Computed values

NaN3 (space group R-3m) by GW (G₀W₀@PBE) => computed smallest valence-to-conduction band gap at the same k-point 7.752 eV
sellaite (magnesium difluoride) by GW (G₀W₀@PBE) => computed smallest valence-to-conduction band gap at the same k-point 11.38 eV [experiment: band gap = 12.0 eV]